First-principles data

According to rev-vdW-DF2//r²SCAN+rVV10, the reaction Ga* + 3 F* + TMEDA(g) → Ga vacancy + GaF3(TMEDA)(g) (TMEDA = tetramethylethylenediamine) at a top Ga atom (originally bonded to 5 F) on GaF3(01-12) at its fivefold site (2.01 nm² cell) (remark: not checked against measurements) has an overall reaction energy per removed atom of 1.71 eV. At the rev-vdW-DF2//r²SCAN+rVV10 level, the reaction Al* + 3 F* + 2 HCOOH(g) → Al vacancy + AlF(HCOO)2(g) + 2 HF(g) at a top Al atom (originally bonded to 4 F and 2 O) on amorphous AlOF (in a rebuilt form of the surface, 1.39 nm² cell) (remark: r2SCAN+rVV10 missed its lab check on which materials etch; one site of one small amorphous model) shows an overall reaction energy per removed atom of 4.59 eV. At the ωB97M-V//r²SCAN+rVV10 level, the reaction La* + 3 F* + 3 HBr(g) → La vacancy + LaBr3(g) + 3 HF(g) at a top La atom (originally bonded to 9 F) on LaF3(0001) slab (1.33 nm² cell) (remark: r2SCAN+rVV10 missed its lab check on which materials etch) shows an overall reaction energy per removed atom of 6.48 eV. According to r²SCAN+rVV10, the reaction Al* + 3 F* + SiBr4(g) → Al vacancy + AlF2Br(g) + SiFBr3(g) at a top Al atom (originally bonded to 3 O and 3 F) on F-terminated α-Al2O3(0001) (15.3 F/nm²) (1.37 nm² cell) (remark: this method missed its lab check on which materials etch) has an overall reaction energy per removed atom of 4.52 eV. According to ωB97M-V//r²SCAN+rVV10, the reaction Sn* + 4 F* + HCl(g) → Sn vacancy + SnF3Cl(g) + HF(g) at a top Sn atom (originally bonded to 5 O and 1 F) on fluorinated rutile SnO2(110) surface with F coverage of 9.3 nm⁻² (1.29 nm² cell) (remark: r2SCAN+rVV10 missed its lab check on which materials etch; sensitive to the slab's thickness) has an overall reaction energy per removed atom of 5.54 eV. At the RPBE//r²SCAN+rVV10 level, the etch reaction InF3(s) + 3 Hacac(g) → In(acac)3(g) + 3 HF(g) of bulk InF3 (R-3c) (remark: only r2SCAN+rVV10 has a lab check's verdict) shows an overall reaction energy per removed atom of 1.30 eV. According to r²SCAN+rVV10, the reaction Ca* + 2 F* + 2 Hhfac(g) → Ca vacancy + Ca(hfac)2(g) + 2 HF(g) at a top Ca atom (originally bonded to 7 F) on CaF2(111) slab (1.52 nm² cell) (remark: this method missed its lab check on which materials etch) has an overall reaction energy per removed atom of 4.86 eV. At the rev-vdW-DF2//r²SCAN+rVV10 level, the reaction Li* + F* + HCOOH(g) → Li vacancy + Li(HCOO)(g) + HF(g) at a top Li atom (originally bonded to 5 F) on LiF(100) slab (1.18 nm² cell) (remark: r2SCAN+rVV10 missed its lab check on which materials etch) shows an overall reaction energy per removed atom of 3.43 eV. At the r²SCAN+rVV10 level, the reaction Zr* + 4 F* + Ga(NMe2)3(g) → Zr vacancy + ZrF3(NMe2)(g) + GaF(NMe2)2(g) at a top Zr atom (originally bonded to 6 F) on beta-ZrF4 (100) (1.54 nm² cell) (remark: this method missed its lab check on which materials etch) shows an overall reaction energy per removed atom of 3.84 eV. At the RPBE//r²SCAN+rVV10 level, the reaction Al* + 3 F* + 3 Hhfac(g) → Al vacancy + Al(hfac)3(g) + 3 HF(g) at a top Al atom (originally bonded to 5 F) on amorphous AlF3 model (1.39 nm² cell) (remark: r2SCAN+rVV10 missed its lab check on which materials etch; one site of one small amorphous model) shows an overall reaction energy per removed atom of 1.97 eV. According to RPBE//r²SCAN+rVV10, the reaction Hf* + 4 F* + 3 CH4(g) → Hf vacancy + HfF(CH3)3(g) + 3 HF(g) at a top Hf atom (originally bonded to 5 F and 1 O) on amorphous HfO2 with 6.7 F per nm² (1.19 nm² cell) (remark: r2SCAN+rVV10 missed its lab check on which materials etch; one patch of a glass that a learned potential made; the surface is metastable, as it has a lower form) has an overall reaction energy per removed atom of 8.53 eV. According to RPBE//r²SCAN+rVV10, the etch reaction Ir(s) + 3 HCOOH(g) → Ir(HCOO)3(g) + 1.5 H2(g) of Ir bulk (Fm-3m) (remark: only r2SCAN+rVV10 has a lab check's verdict) has an overall reaction energy per removed atom of 3.15 eV. At the r²SCAN+rVV10 level, the etch reaction HfF4(s) + PMe3(g) → HfF4(PMe3)(g) of solid HfF4 (C2/c) shows an overall reaction energy per removed atom of 1.73 eV. At the rev-vdW-DF2//r²SCAN+rVV10 level, the reaction Zn* + 2 F* + H2O(g) → Zn vacancy + ZnF(OH)(g) + HF(g) at a top Zn atom (originally bonded to 4 F and 1 O) on fluorinated wurtzite ZnO(10-10), with 11.9 F per nm² (1.34 nm² cell) (remark: r2SCAN+rVV10 missed its lab check on which materials etch; the surface is metastable, as it has a lower form) shows an overall reaction energy per removed atom of 2.47 eV. At the HSE06-D3(BJ)//r²SCAN+rVV10 level, the reaction Ni* + 2 Cl* + HCOOH(g) → Ni vacancy + NiCl(HCOO)(g) + HCl(g) at a top Ni atom (originally bonded to 5 Cl) on NiCl2(10-14) (1.44 nm² cell) (remark: r2SCAN+rVV10 missed its lab check on which materials etch) shows an overall reaction energy per removed atom of 3.56 eV. According to ωB97M-V//r²SCAN+rVV10, the etch reaction ScF3(s) + 3 Hacac(g) → Sc(acac)3(g) + 3 HF(g) of solid ScF3 (Pm-3m) (remark: only r2SCAN+rVV10 has a lab check's verdict) has an overall reaction energy per removed atom of 2.28 eV. At the HSE06-D3(BJ)//r²SCAN+rVV10 level, the etch reaction MgO(s) + 2 CF3COOH(g) → Mg(CF3COO)2(g) + H2O(g) of bulk MgO (Fm-3m) (remark: only r2SCAN+rVV10 has a lab check's verdict) shows an overall reaction energy per removed atom of 1.22 eV. At the HSE06-D3(BJ)//r²SCAN+rVV10 level, the reaction Hf* + 4 F* + 4 SiCl4(g) → HfCl4(g) + 4 SiFCl3(g) at the added Hf atom (originally bonded to 6 F) on HfF4(100) plus one HfF4 unit (1.52 nm² cell) (remark: r2SCAN+rVV10 missed its lab check on which materials etch) shows an overall reaction energy per removed atom of 0.45 eV. At the ωB97M-V//r²SCAN+rVV10 level, the etch reaction MgCl2(s) + 2 NH3(g) → Mg(NH2)2(g) + 2 HCl(g) of solid MgCl2 (R-3m) (remark: only r2SCAN+rVV10 has a lab check's verdict) shows an overall reaction energy per removed atom of 5.70 eV. According to RPBE//r²SCAN+rVV10, the reaction Zr* + 4 F* + CH4(g) → Zr vacancy + ZrF3(CH3)(g) + HF(g) at a top Zr atom (originally bonded to already come out onto the surface, 6.4 Å from its site, and has 6 F) on F-terminated m-ZrO2(-111) (18.0 F nm⁻²) (in a rebuilt form of the surface, 1.33 nm² cell) (remark: r2SCAN+rVV10 missed its lab check on which materials etch; the surface has many rebuilt forms, and lower ones may exist; the surface is metastable, as it has a lower form) has an overall reaction energy per removed atom of 3.22 eV. According to RPBE//r²SCAN+rVV10, the etch reaction MnCl2(s) + CH4(g) → MnCl(CH3)(g) + HCl(g) of bulk MnCl2 (R-3m) (remark: only r2SCAN+rVV10 has a lab check's verdict) has an overall reaction energy per removed atom of 2.87 eV. According to RPBE//r²SCAN+rVV10, the reaction Y* + 3 F* + SiH4(g) → Y vacancy + YHF2(g) + SiH3F(g) at a top Y atom (originally bonded to 8 F) on YF3(010) slab (1.66 nm² cell) (remark: r2SCAN+rVV10 missed its lab check on which materials etch) has an overall reaction energy per removed atom of 4.82 eV. According to r²SCAN+rVV10, the reaction Cu* + 2 HCl(g) + 2 NH3(g) → CuCl2(NH3)2(g) + H2(g) at the added Cu atom (originally bonded to 3 Cu) on Cu(111) with a single adatom (1.37 nm² cell) (remark: not checked against measurements) has an overall reaction energy per removed atom of -1.86 eV. At the HSE06-D3(BJ)//r²SCAN+rVV10 level, the reaction Zr* + 4 F* + 4 HBr(g) → Zr vacancy + ZrBr4(g) + 4 HF(g) at a top Zr atom (originally bonded to already come out onto the surface, 6.4 Å from its site, and has 6 F) on F-terminated m-ZrO2(-111) (18.0 F nm⁻²) (in a rebuilt form of the surface, 1.33 nm² cell) (remark: r2SCAN+rVV10 missed its lab check on which materials etch; the surface has many rebuilt forms, and lower ones may exist; the surface is metastable, as it has a lower form) shows an overall reaction energy per removed atom of 2.86 eV. At the r²SCAN+rVV10 level, the reaction Rh* + Hacac(g) → Rh(acac)(g) + 0.5 H2(g) at the added Rh atom (originally bonded to 3 Rh) on Rh(111) with an adatom (1.55 nm² cell) (remark: not checked against measurements; another spin state is close in energy; r2SCAN+rVV10's magnetism here may be an artefact) shows an overall reaction energy per removed atom of 2.65 eV. According to r²SCAN+rVV10, the etch reaction 1/2 Ga2O3(s) + 3 HCl(g) + 2 pyridine(g) → GaCl3(py)2(g) + 1.5 H2O(g) (py = pyridine) of bulk Ga2O3 (C2/m) has an overall reaction energy per removed atom of -2.11 eV. At the rev-vdW-DF2//r²SCAN+rVV10 level, the reaction In* + 3 F* + 3 CH3OH(g) → In vacancy + In(OCH3)3(g) + 3 HF(g) at a top In atom (originally bonded to 3 O and 3 F) on fluorinated (111) facet of bixbyite In2O3 carrying 3.4 F per square nanometre (1.78 nm² cell) (remark: r2SCAN+rVV10 missed its lab check on which materials etch) shows an overall reaction energy per removed atom of 6.47 eV. According to rev-vdW-DF2//r²SCAN+rVV10, the etch reaction CdF2(s) + 2 Hhfac(g) → Cd(hfac)2(g) + 2 HF(g) of solid CdF2 (Fm-3m) (remark: only r2SCAN+rVV10 has a lab check's verdict) has an overall reaction energy per removed atom of 1.67 eV.